Calculated properties

According to r²SCAN with spin–orbit coupling, n-type carriers in Bi₂SiO₅ (No. 36) has a thermopower at 600 K for a doping level of 1e+18 cm⁻³ of -571 uV/K, a thermopower at 600 K for a doping level of 1e+19 cm⁻³ of -373 uV/K, a thermopower at 600 K for a doping level of 1e+20 cm⁻³ of -182 uV/K and a thermopower at 600 K for a doping level of 1e+21 cm⁻³ of -35 uV/K.
According to r²SCAN with spin–orbit coupling, hole-type charge carriers in BiInS₃ (No. 11) (remark: The undoped crystal's own electrons and holes change the coefficient by 10 μV/K or more up to 10¹⁸ per cm³ at 900 K, and the second set's often at heavier doping and lower temperature too. Those values hang on the gap, and on giving electrons and holes the same relaxation time. r2SCAN usually makes a gap too narrow. HSE06 gives these bands a gap of 1.39 eV) has a thermopower at 600 K for a doping level of 1e+18 cm⁻³ of 727 uV/K, a thermopower at 600 K for a doping level of 1e+19 cm⁻³ of 529 uV/K, a thermopower at 600 K for a doping level of 1e+20 cm⁻³ of 331 uV/K and a thermopower at 600 K for a doping level of 1e+21 cm⁻³ of 138 uV/K.